{"compound": "AlN(000-1) covered with H", "system": "neutral Sb atom on N's site, 3/4 of top-layer atoms capped by H, 1.00 nm² supercell", "method": "r2SCAN+rVV10", "remark": "includes a rearrangement of the surface", "mean length of the Sb atom's bonds to the host (in the top atomic layer (a covered site)) [Å]": 2.76, "mean length of the Sb atom's bonds to the host (in the top atomic layer (a threefold site)) [Å]": 2.63, "mean length of the Sb atom's bonds to the host (in the third atomic layer) [Å]": 2.41, "mean length of the Sb atom's bonds to the host (in the fifth atomic layer) [Å]": 2.39}